Computed values

Crystal, Symmetry, Theory, Result
Au5CaPd, "I-4m2, No. 119", DFT (r2SCAN), interband ε2 (0.5 eV) 25; interband ε2 (0.75 eV) 34; interband ε2 (1 eV) 50; interband ε2 (1.25 eV) 38; interband ε2 (1.5 eV) 26; interband ε2 (2 eV) 17
O12V5, "P21/c, No. 14", r2SCAN+U, volume 14.7 Å³ per atom
BaCoF4, "Cc, No. 9", r2SCAN+U, mean spins with what they induce (Co) 3 μB
FeNi12Sb3, P4/mmm, DFT (r2SCAN), "electrons per atom (filled shells, Fe 3d) 6.5; band centre from the Fermi level (filled shells, Fe 3d) -3.89 eV; electrons per atom (filled shells, Ni 3d) 8.9; band centre from the Fermi level (filled shells, Ni 3d) -2.17 eV; electrons per atom (filled shells, Sb 5s) 1.6; band centre from the Fermi level (filled shells, Sb 5s) -11.13 eV"